DFT results

Q: What does r2SCAN give for Cu11Sb3 in Amm2?
A: The shear elastic modulus is 38 GPa and the Young's modulus is 102 GPa.